DFT results

Within r2SCAN+rVV10 with HSE06 band edges, Pm incorporated on the vanadium sublattice (Pm_V) in O9 Se2 V2 (P2_1/c) (site 4e at 0.39 0.13 0.63) is found to have a number of unpaired non-4f electrons (q = +1) of 1, a number of unpaired non-4f electrons (q = 0) of 0.00 and a number of unpaired non-4f electrons (q = -2) of 0.00.
Within r2SCAN with HSE06 band edges, Pm incorporated on the Ca sublattice (Pm_Ca) in Bi6 Ca1 O20 V4 (P-1) (remark: further charges may be stable) is found to have a number of unpaired non-4f electrons (q = +1) of 0.00 and a number of unpaired non-4f electrons (q = 0) of 1.